Calculated properties

* TiAl3 (space group C2/m): PBE density of states within about 0.4 eV of the Fermi energy 0.357 states/eV per atom
* RbLaCl4(11-20) slab (space group R-3m, rhombohedral), 7.6 Å film: PBE+D3(BJ) conduction band minimum below the vacuum level 2.80 eV
* Lu2Zr2O7 pyrochlore: r2SCAN+rVV10 bulk elastic modulus 186 GPa
* FeCo2NiB2 (space group Fmm2), (110) surface, 5.4 Å film: PBEsol average nearest-neighbor distance 2.023 Å, film thickness measured between the outermost atomic centers 4.440 Å, smallest interatomic separation 1.955 Å
* Au2In3Sn(11-20) slab (space group R3m, rhombohedral), 9.3 Å film: PBEsol average nearest-neighbor distance 2.813 Å, film thickness measured between the outermost atomic centers 7.245 Å, smallest interatomic separation 2.760 Å
* LaSc2BiO6 (space group R3): SevenNet-l3i5 (machine-learned potential) bulk elastic modulus 114 GPa
* Cd3SSeTe (space group Cm): SevenNet-l3i5 (machine-learned potential) (remark: without LO-TO splitting) ω_max(Γ) 244 cm^-1
* BSbO4 (space group I41/amd, tetragonal): PBEsol atomic volume 9.1 A^3/atom